Simulation summary

rhombohedral ZnScS2 in R-3m, #166
functional: HSE
average DOS within approximately ±0.2 eV of the Fermi level: 0.411 states/eV per atom
average electron speed at the Fermi level: 4.046 10⁵ m/s
Voigt–Reuss–Hill shear modulus: 43.77 GPa
Young's modulus (Voigt–Reuss–Hill average): 108.0 GPa
elastic stiffness c11: 136.9 GPa
elastic stiffness c12: 41.90 GPa

tetragonal CdSm2Y in P4mm, #99
functional: GGA-PBEsol
remark: without LO-TO splitting
highest optical phonon frequency at Γ: 124 cm^-1

monoclinic V2Al3 in C2/m, #12, [001] axis strained uniaxially by -2%
functional: HSE
remark: without LO-TO splitting
highest optical phonon frequency at Γ: 388 cm^-1

monoclinic HfSn2Se5Te in Cm, #8
functional: rVV10
compression modulus: 31 GPa